Q: What does rev-vdW-DF2 give for CHNH2 adsorbed on Mo(111) (remark: this method missed its lab check)?
A: The formation energy E_f with respect to gaseous CH4, NH3 and H2 is 0.61 eV.

Q: What does transition-state theory on ωB97M-V//r²SCAN+rVV10 give for the reaction Ru(EtCp)* + H2 → RuH(EtCp)* + H* (with that H on an atom that held the fragment) on hydroxylated monoclinic ZrO2(-111), with 4.5 bridging OH per nm², carrying the product of O-H* + Ru(EtCp)2 → O-Ru(EtCp)* + EtCpH (1.33 nm² cell, gas at 10 Pa) (remark: not checked against measurements; the precursor's own reaction is doubtful)?
A: The common logarithm of the forward reaction rate coefficient (per second, from the adsorbed state) at 250 °C is 7.3.

Task: estimate the PBEsol result for the band of the antisymmetric deformation of GeH3 bonded to Si (2 modes per cell) at the reacting site after the step GeH4(g) → GeH3* + H* (at the two atoms of one dimer (bare Si and bare Si)) on clean Si0.75Ge0.25(001)-2×1 (2.4 nm² cell) (remark: not checked against measurements; the product may have lower forms).
Answer: IIR per cell (E ⊥ surface) 1.5 km/mol

Q: What does r²SCAN with HSE06 band edges give for Br substituting for O (Br_O) in tetragonal zirconium(IV) silicate (I41/amd) (remark: such peaks were too low in GaN; this method missed its lab check on levels)?
A: The photoluminescence peak energy for radiative recombination of a valence-band hole with the defect in charge state -1 is 3.13 eV.

Q: What does r2SCAN give for P at an W site in a-WN (mean over sites) (remark: a learned potential made the glass)?
A: The Bader partial charge of phosphorus is 1.64 e, the Bader atomic volume of P is 9.9 Å^3, the m_P is 0.0 μB and the distance from P to its nearest neighbor is 1.67 angstrom.

Task: estimate the ωB97M-V//r²SCAN+rVV10 result for a neutral In atom on Ga's site in clean GaN(10-10) surface under −3.0% in-plane strain (1.24 nm² cell) (remark: r2SCAN+rVV10 missed its lab check).
Answer: E_seg (layer 6 → top layer), negative if favorable -0.33 eV, segregation energy from the 6th to the 2nd atomic layer, negative if favorable 0.06 eV, segregation energy from the sixth atomic layer to the third atomic layer, negative if favourable -0.10 eV and E_seg(6→4), negative = favourable -0.01 eV

Q: What does transition-state theory on HSE06-D3(BJ)//r²SCAN+rVV10 give for the reaction C-H* + HfCl4 → C-HfCl3* + HCl (ligand exchange on a hydrogen-ended surface) on diamond(111), with one H on each top C atom (0.88 nm² cell) (remark: not checked against measurements)?
A: The log rate (base 10, s⁻¹ per free site) with the gas at 1 Torr as the initial state, at 100 °C is -39.8, the log rate (base 10, s⁻¹ per free site) with the gas at 1 Torr as the initial state, at 200 °C is -31.2, the log rate (base 10, s⁻¹ per free site) with the gas at 1 Torr as the initial state, at 300 °C is -25.6, the log rate (base 10, s⁻¹ per free site) with the gas at 1 Torr as the initial state, at 400 °C is -21.6, the base-10 logarithm of the rate constant (s⁻¹) at 100 °C, with the adsorbed state as the initial state is -34.5 and the base-10 logarithm of the rate constant (s⁻¹) at 200 °C, with the adsorbed state as the initial state is -24.7.

Q: What does DD-PBE0 on HSE06 geometries give for interstitial N in beta-Ga2O3 (C2/m) (charge +2, spin 1/2, about C1 symmetry)?
A: The total spin population on the Ga atoms is 0.03 electrons, the total spin population on the N atoms is 0.64 electrons and the total spin population on the O atoms is 0.33 electrons.